## CrPdF6 (R-3)
r2SCAN+U results
Vzz(Cr): -4.57 ×10²¹ V/m²
Cr-site field-gradient asymmetry parameter: 0.34
Cr NQCC (absolute value): 16.6 MHz
highest pure quadrupole resonance frequency of chromium: 8.45 MHz
Vzz(F): 18.1 ×10²¹ V/m²
F-site field-gradient asymmetry parameter: 0.41

## ZnSiAsP (Cc)
r²SCAN results
Vzz(Zn): 1.90 ×10²¹ V/m²
Zn-site field-gradient asymmetry parameter: 0.42
Zn NQCC (absolute value): 5.60 MHz
highest pure quadrupole resonance frequency of zinc: 1.63 MHz
Vzz(Si): -0.25 ×10²¹ V/m²
Si-site field-gradient asymmetry parameter: 0.83

## C6H8CaN2O8S2 (P-1)
r2SCAN+rVV10 results
Vzz(Ca): 1.70 ×10²¹ V/m²
Ca-site field-gradient asymmetry parameter: 0.42
Ca NQCC (absolute value): 1.68 MHz
highest pure quadrupole resonance frequency of calcium: 0.354 MHz

## Ga4Sr3Ge2 (C2/m)
r²SCAN results
Vzz(Ge): -4.64 ×10²¹ V/m²
Ge-site field-gradient asymmetry parameter: 0.35
Ge NQCC (absolute value): 22.0 MHz
highest pure quadrupole resonance frequency of germanium: 3.63 MHz

## TiZrSbAs (P63mc)
r²SCAN results
Vzz(As): 2.26 ×10²¹ V/m²
As-site field-gradient asymmetry parameter: 0.00
As NQCC (absolute value): 17.0 MHz
highest pure quadrupole resonance frequency of arsenic: 8.51 MHz

## MnCaAs2O7 (P21/c)
r2SCAN+U results
Vzz(Ca): 3.33 ×10²¹ V/m²
Ca-site field-gradient asymmetry parameter: 0.33
Ca NQCC (absolute value): 3.28 MHz
highest pure quadrupole resonance frequency of calcium: 0.695 MHz
Vzz(Mn): 6.63 ×10²¹ V/m²
Mn-site field-gradient asymmetry parameter: 0.11

## Y8Ge3PTe4 (R-3m)
r2SCAN+rVV10 results
Vzz(Ge): 0.94 ×10²¹ V/m²
Ge-site field-gradient asymmetry parameter: 0.54
Ge NQCC (absolute value): 4.44 MHz
highest pure quadrupole resonance frequency of germanium: 0.722 MHz
Vzz(P): 0.49 ×10²¹ V/m²
P-site field-gradient asymmetry parameter: 0.00

## Li2Ba6Pb3(P4O13)2(P2O7)2 (P-1)
r²SCAN results
Vzz(Li): 0.147 ×10²¹ V/m²
Li-site field-gradient asymmetry parameter: 0.54
Li NQCC (absolute value): 0.142 MHz
highest pure quadrupole resonance frequency of lithium: 0.074 MHz

## Bi2CuPd9 (P4/mmm)
r²SCAN results
Vzz(Cu): -0.48 ×10²¹ V/m²
Cu-site field-gradient asymmetry parameter: 0.00
Cu NQCC (absolute value): 2.55 MHz
highest pure quadrupole resonance frequency of copper: 1.27 MHz
Vzz(Bi): -1.14 ×10²¹ V/m²
Bi-site field-gradient asymmetry parameter: 0.00

## WNa2Cl6 (P21/c)
r2SCAN+U+rVV10 results
Vzz(Na): 0.39 ×10²¹ V/m²
Na-site field-gradient asymmetry parameter: 0.50
Na NQCC (absolute value): 0.970 MHz
highest pure quadrupole resonance frequency of sodium: 0.505 MHz
Vzz(W): -24.1 ×10²¹ V/m²
W-site field-gradient asymmetry parameter: 0.06

## Ti2FeP (P21/m)
r²SCAN results
Vzz(Fe): 3.99 ×10²¹ V/m²
Fe-site field-gradient asymmetry parameter: 0.60
Vzz(P): 1.27 ×10²¹ V/m²
P-site field-gradient asymmetry parameter: 0.80

## Ca3Zn2Sb4 (C2/m)
r2SCAN+rVV10 results
Vzz(Zn): 0.92 ×10²¹ V/m²
Zn-site field-gradient asymmetry parameter: 0.93
Zn NQCC (absolute value): 2.71 MHz
highest pure quadrupole resonance frequency of zinc: 0.725 MHz

## SnZrMg14 (P-6m2)
r²SCAN results
Vzz(Sn): -3.15 ×10²¹ V/m²
Sn-site field-gradient asymmetry parameter: 0.00

## NiZrHf (Fmmm)
r²SCAN results
Vzz(Hf): -11.6 ×10²¹ V/m²
Hf-site field-gradient asymmetry parameter: 0.08
Hf NQCC (absolute value): 948 MHz
highest pure quadrupole resonance frequency of hafnium: 203 MHz
Vzz(Zr): -10.6 ×10²¹ V/m²
Zr-site field-gradient asymmetry parameter: 0.80

## Ga3Zn4Ba2Si (P-4m2)
r²SCAN results
Vzz(Ba): 3.16 ×10²¹ V/m²
Ba-site field-gradient asymmetry parameter: 0.78
Ba NQCC (absolute value): 18.0 MHz
highest pure quadrupole resonance frequency of barium: 9.88 MHz
Vzz(Si): -3.62 ×10²¹ V/m²
Si-site field-gradient asymmetry parameter: 0.00

## UCI (C2/m)
r2SCAN+rVV10 results
Vzz(C): -2.20 ×10²¹ V/m²
C-site field-gradient asymmetry parameter: 0.11
Vzz(I): 6.92 ×10²¹ V/m²
I-site field-gradient asymmetry parameter: 0.66
I NQCC (absolute value): 115 MHz
highest pure quadrupole resonance frequency of iodine: 32.2 MHz

## VGa2ZnO6 (C2/c)
r2SCAN+U results
Vzz(Zn): 9.26 ×10²¹ V/m²
Zn-site field-gradient asymmetry parameter: 0.29
Zn NQCC (absolute value): 27.3 MHz
highest pure quadrupole resonance frequency of zinc: 8.06 MHz
Vzz(Ga): 4.67 ×10²¹ V/m²
Ga-site field-gradient asymmetry parameter: 0.68

## Zr4HfN5 (I4/m)
r²SCAN results
Vzz(Hf): 6.56 ×10²¹ V/m²
Hf-site field-gradient asymmetry parameter: 0.00
Hf NQCC (absolute value): 534 MHz
highest pure quadrupole resonance frequency of hafnium: 114 MHz
Vzz(Zr): 1.41 ×10²¹ V/m²
Zr-site field-gradient asymmetry parameter: 0.37

## CuLaPO (P4/nmm)
r²SCAN results
Vzz(La): 5.94 ×10²¹ V/m²
La-site field-gradient asymmetry parameter: 0.00
La NQCC (absolute value): 29.6 MHz
highest pure quadrupole resonance frequency of lanthanum: 6.34 MHz
Vzz(Cu): 0.30 ×10²¹ V/m²
Cu-site field-gradient asymmetry parameter: 0.00

## Cs3Ag2PdF9 (P-3m1)
r²SCAN results
Vzz(Ag): 0.57 ×10²¹ V/m²
Ag-site field-gradient asymmetry parameter: 0.00

## PuMgCsSe3 (Cmcm)
r2SCAN+rVV10 results
Vzz(Cs): 3.87 ×10²¹ V/m²
Cs-site field-gradient asymmetry parameter: 0.01
Cs NQCC (absolute value): 0.321 MHz
highest pure quadrupole resonance frequency of cesium: 0.069 MHz
Vzz(Mg): -1.29 ×10²¹ V/m²
Mg-site field-gradient asymmetry parameter: 0.34

## Li3Fe2Cl8 (C2/m)
r2SCAN+U results
Vzz(Fe): 11.0 ×10²¹ V/m²
Fe-site field-gradient asymmetry parameter: 0.18

## PtCaTl2O6 (P21/c)
r²SCAN results
Vzz(Tl): -21.4 ×10²¹ V/m²
Tl-site field-gradient asymmetry parameter: 0.69
Vzz(Ca): 3.68 ×10²¹ V/m²
Ca-site field-gradient asymmetry parameter: 0.85
Ca NQCC (absolute value): 3.63 MHz
highest pure quadrupole resonance frequency of calcium: 0.718 MHz

## La2Pt4ZnGa3 (P-4m2)
r²SCAN results
Vzz(La): -4.17 ×10²¹ V/m²
La-site field-gradient asymmetry parameter: 0.81
La NQCC (absolute value): 20.8 MHz
highest pure quadrupole resonance frequency of lanthanum: 4.14 MHz
Vzz(Zn): 0.21 ×10²¹ V/m²
Zn-site field-gradient asymmetry parameter: 0.00